First-principles data

Within HSE06 on r2SCAN geometries, O on Si's site at the perfect screw dislocation in Si (Fd-3m) (Burgers vector 1/2⟨110⟩, line along ⟨110⟩, core structure: glide set, reconstructed with a double period, one defect per 15.4 Å of line) (remark: the same calculation in r2SCAN missed its lab check) is found to have a binding energy to the dislocation (positive = attractive) at a Fermi level 0.22 eV above the VBM of 2.52 eV and a binding energy to the dislocation (positive = attractive) at a Fermi level 0.95 eV above the VBM of 2.38 eV.
Sn on Si's site at the C core of the basal 90° Shockley partial in CSi (P6_3mc) (4H polytype, Burgers vector 1/3⟨1-100⟩, line along ⟨11-20⟩, glide plane (0001), core structure: glide set, with the single-period reconstruction, one defect per 12.3 Å of line) was studied in HSE06 on r2SCAN geometries (remark: the same calculation in r2SCAN missed its lab check in Si; the clean core has a lower form, which was corrected for), where its E_b to the dislocation (q = 0, E_b > 0 attractive) equals 0.89 eV.
O on As's site at the Ga core of the Lomer edge dislocation in AsGa (F-43m) (Burgers vector 1/2⟨110⟩, line along ⟨110⟩, glide plane (001), core structure: 5/7 ring, one defect per 16.0 Å of line) was studied in r2SCAN (remark: this method missed its lab check in Si; the clean dislocation would itself be charged; includes the potential of a charged line, which depends on the cell; the crystal between the cell's cores is strongly sheared), where its E_b to the dislocation (q = +1, E_b > 0 attractive) equals 1.84 eV.
Within r2SCAN, interstitial Li at the P core of the 30° Shockley partial in GaP (F-43m) (Burgers vector 1/6⟨112⟩, line along ⟨110⟩, glide plane (111), core structure: glide set, with its core atoms paired along the line, one defect per 15.4 Å of line) (remark: this method missed its lab check in Si; includes the potential of a charged line, which depends on the cell) is found to have a binding energy to the dislocation (positive = attractive) at a Fermi level 0.29 eV above the VBM of -0.04 eV and a binding energy to the dislocation (positive = attractive) at a Fermi level 1 eV above the VBM of 1.13 eV.
Within dielectric-dependent r2SCAN hybrid on r2SCAN geometries, Mn on Ga's site at the threading edge (a-type) dislocation in GaN (P63mc) (Burgers vector 1/3⟨11-20⟩, line along [0001], glide plane (1-100), core structure: 8 ring, one defect per 10.4 Å of line) (remark: the same calculation in r2SCAN missed its lab check in Si; the clean core has a lower form, which was corrected for) is found to have a segregation energy from the bulk (charge state 0) to the dislocation core (charge state -1), Fermi level at mid-gap, sign chosen so that positive means attraction of 1.53 eV.
Within r2SCAN, Bi on P's site at the In core of the 90° Shockley partial in InP (F-43m) (Burgers vector 1/6⟨112⟩, line along ⟨110⟩, glide plane (111), core structure: glide set, with the double-period reconstruction, one defect per 16.7 Å of line) (remark: this method missed its lab check in Si; the core shifts or is rebuilt, so it depends on the defects' spacing; includes the potential of a charged line, which depends on the cell) is found to have a binding energy to the dislocation (positive = attractive) at a Fermi level 0.54 eV above the VBM of 1.10 eV and a binding energy to the dislocation (positive = attractive) at a Fermi level 1.03 eV above the VBM of 0.70 eV.